Calculated properties

r2SCAN meta-GGA run on Li₆H₂ClF₃ (Cm) finished: bulk modulus = 41 GPa
PET-OMat-S (machine-learned potential) run on Y₄Sb₃Bi (Cmmm) finished: bulk modulus = 56 GPa
r2SCAN meta-GGA run on Sc₃Au₄ (I4/mmm), at the lattice parameters of Sc₃Cu₄ (remark: doubtful: the result may have an error that comes from the set-up or the analysis) finished: bulk modulus = 165 GPa
PET-MAD-S 1.6 (machine-learned potential) run on Ca3Ag3SbP2 (P-6) finished: bulk modulus = 62 GPa
PET-MAD-S 1.6 (machine-learned potential) run on Ba₃Al₃CdAu₄ (Cm) finished: bulk modulus = 37 GPa
SevenNet-l3i5 (machine-learned potential) run on Cu₃ZnTe₄ (P4̄3m) finished: bulk modulus = 39 GPa
r2SCAN meta-GGA run on ScAsO₃ (R3m) finished: bulk modulus = 93 GPa
MACE-MPA-0 (machine-learned potential) run on Sc₄IrCoPd₂ (R3̄m) finished: bulk modulus = 122 GPa
SevenNet-0 (machine-learned potential) run on LuAg₅ (C2/m) finished: bulk modulus = 77 GPa
DFT-LDA run on trigonal Se (P3121) (remark: doubtful: it relaxed to a cell whose proportions differ from the given one's by over 8%) finished: bulk modulus = 41 GPa [expt.: bulk modulus = 8.3 GPa (298 K)]
MACE-MPA-0+D3(BJ) (machine-learned potential) run on Kr (krypton) (Fm3̄m) finished: bulk modulus = 2 GPa [expt.: Kr (fcc, Fm-3m): bulk modulus = 3.61 GPa (low temperature)]
EAM (force field) run on Ag₇Cu (Fm3̄m) finished: bulk modulus = 112 GPa
r2SCAN meta-GGA run on CrPO₄ (chromium phosphate) (Cmcm), at 15 gigapascals finished: bulk modulus = 201 GPa
r2SCAN meta-GGA run on In3AlGa2P3Sb3 (P31m), on the lattice of In3AlGa2As3Sb3 finished: bulk modulus = 47 GPa
MACE-MPA-0 (machine-learned potential) run on SrMgO₄ (C2) finished: bulk modulus = 92 GPa
EAM (force field) run on Ti₃Fe₂Pd (P4/mmm) finished: bulk modulus = 137 GPa
MACE-MPA-0 (machine-learned potential) run on LiCd2GaS4 (I-4), on the lattice of LiCd2GaSe4 finished: bulk modulus = 22 GPa
r2SCAN meta-GGA run on Ni₉ZnBi₂ (P4/mmm), at the lattice parameters of Ni₉ZnSb₂ finished: bulk modulus = 217 GPa
rVV10 run on FeCo₄Ni (P6/mmm) finished: bulk modulus = 196 GPa
r2SCAN meta-GGA run on fcc copper finished: bulk modulus = 161 GPa [expt.: bulk modulus = 137 GPa (300 K)]
r2SCAN meta-GGA run on Ti₃SiB (Cmcm), at the lattice parameters of Ti₃SiC finished: bulk modulus = 184 GPa
rVV10 run on ZrPt2S3Se3 (P3m1) finished: bulk modulus = 47 GPa
MACE-MPA-0 (machine-learned potential) run on Cd₃Zn₄S₅Se₂ (R3m) finished: bulk modulus = 53 GPa
PET-OMat-S (machine-learned potential) run on Ti₃Te₂Se (R32) finished: bulk modulus = 96 GPa
r2SCAN meta-GGA run on Sr₃Fe₂O₄F₂ (I4/mmm) finished: bulk modulus = 99 GPa
MACE-MPA-0 (machine-learned potential) run on KLaTi₂O₆ (Fm3̄m) finished: bulk modulus = 182 GPa
MACE-MPA-0 (machine-learned potential) run on Mn₅Au (Cmmm) finished: bulk modulus = 75 GPa
r2SCAN meta-GGA run on ZrAgSi₂ (P4/nmm) finished: bulk modulus = 125 GPa
DFT (PBEsol) run on FePd₅Sb (P4/mmm) finished: bulk modulus = 169 GPa
MACE-MPA-0 (machine-learned potential) run on MnFe3PdPt5 (Pmm2), on the lattice of MnFe3PdNi5 finished: bulk modulus = 463 GPa
r2SCAN meta-GGA run on Ca₄AgPd₃Zn₂ (C2) finished: bulk modulus = 63 GPa
r2SCAN meta-GGA run on Hf₃NbN (Pm3̄m) finished: bulk modulus = 175 GPa